Computed values

compound  system  functional  remark  result
clean W(110)  tetrakis(tert-butoxo)hafnium adsorbed on a full inhibitor layer of butylphosphonic acid (bound by BuPO3H2 → PC4H10O3* + ½ H2; 5.4 per nm²), less one molecule per cell,, lateral cell area: 1.48 nm²  transition-state theory on optB88-vdW//r2SCAN+rVV10  not checked against measurements; the reference layer relaxed to a lower form; with estimated vibrations  log10[k_des,mol (s⁻¹)] at 150 °C 8.6; log10[k_des,mol (s⁻¹)] at 250 °C 10.9; log10[k_des,mol (s⁻¹)] at 350 °C 12.5
P-4m2 phase of Si₃Ge in which antimony substitutes for 12.5% of the germanium atoms (1.5×10²¹ dopants per cm³)  periodically doped ordered alloy, neutral impurities, r2SCAN cell parameters from before doping, excluding SOC  HSE06 on r2SCAN geometries  not checked against measurements; the sampled k-points may miss some valleys  Fermi level relative to the conduction band minimum of the undoped host at the same electron concentration with a jellium background 0.549 eV
interstitial O in amorphous In-Zn oxide (In:Zn = 2:1)  at a site where it rests at charge 0 as a peroxide ion, with O bonded to In at 2.11 Å, In at 2.23 Å, and O bonded to Zn at 1.97 Å, In at 2.20 Å  HSE06 (relaxed in HSE06)  a learned potential made the glass; not checked against measurements, and a related check on crystals missed; one site in one model  (0/−1) level's depth below the conduction band minimum 0.01 eV; (−1/−2) level's depth below the conduction band minimum 0.76 eV; (0/−2) level relative to the valence band maximum 1.65 eV; (0/−1) level relative to the valence band maximum 2.02 eV; (−1/−2) level relative to the valence band maximum 1.28 eV
Ca-doped tetragonal (P42/nmc) ZrO₂ with Ca on 3.12% of cation sites and compensating vacancies on 1.56% of O sites  polar-phase (111) in-plane lattice, ε∥ = +1%, this phase in its lowest-energy epitaxial orientation, single quasirandom Zr₃₁CaO₆₃ supercell  r2SCAN+rVV10  not checked against measurements  shortest axis of the pseudocubic unit cell 5.110 angstrom; intermediate pseudocubic lattice parameter 5.112 angstrom; longest pseudocubic lattice constant 5.220 angstrom